Computed values

A technetium substitutional on gallium in monoclinic gallium(III) oxide (charge +2, spin 1, on the Ga site with 6 O at a mean 2.00 Å, about C1 symmetry, nucleus: Ga with 6 O at 1.91 to 2.16 Å, 3.13 Å from the atom with the most spin) was studied in HSE06 (remark: the isotropic part lacks core polarization), where its Fermi contact term for ⁶⁹Ga equals 44.2 MHz and its Ga-69 dipolar hyperfine constant A$_{dip}$ (A∥ = A$_{iso}$ + 2A_dip) equals 2.07 MHz.
Within HSE06, P on N's site next to interstitial N in wurtzite GaN in P63mc (charge 0, spin 1/2, about Cs symmetry, nucleus: Ga with 3 N at 1.92 to 1.97 Å and 1 P at 2.18 Å, 2.18 Å from the atom with the most spin) (remark: the isotropic part lacks core polarization) is found to have a Fermi contact term for ⁶⁹Ga of -62.4 MHz and a Ga-69 dipolar hyperfine constant A$_{dip}$ (A∥ = A$_{iso}$ + 2A_dip) of -4.73 MHz.
The H-Sn pair (H$_{i}$–Sn$_{Ga}$) in GaAs (charge +1, spin 1/2, about C3v symmetry, nucleus: Ga with 4 As at 2.45 to 2.47 Å, 4.09 Å from the atom with the most spin, mean of 3 alike) was studied in PBEsol on HSE06 geometries (remark: this charge is never the stable one; the isotropic part lacks core polarization), where its Fermi contact term for ⁶⁹Ga equals 19.5 MHz and its Ga-69 dipolar hyperfine constant A$_{dip}$ (A∥ = A$_{iso}$ + 2A_dip) equals 5.41 MHz.
The Zn-Li pair (ZnGa–LiZn) in ZnGaInO$_4$ in P2/m (Ga and Zn ordered in rows, charge -1, spin 1/2, about C1 symmetry, nucleus: Ga with 4 O at 1.83 to 1.88 Å, 2.65 Å from the atom with the most spin) was studied in DD-PBE0 on HSE06 geometries (remark: the isotropic part lacks core polarization), where its Fermi contact term for ⁶⁹Ga equals -38.6 MHz and its Ga-69 dipolar hyperfine constant A$_{dip}$ (A∥ = A$_{iso}$ + 2A_dip) equals 0.29 MHz.
Ga on Zr's site next to Nb on Zr's site in monoclinic ZrO2 in P21/c (charge -1, spin 1/2, about C1 symmetry, nucleus: Ga with 5 O at 1.93 to 2.09 Å, part of the defect, 3.15 Å from the atom with the most spin) was studied in DD-PBE0 on HSE06 geometries (remark: the isotropic part lacks core polarization), where its Fermi contact term for ⁶⁹Ga equals 115 MHz and its Ga-69 dipolar hyperfine constant A$_{dip}$ (A∥ = A$_{iso}$ + 2A_dip) equals 1.04 MHz.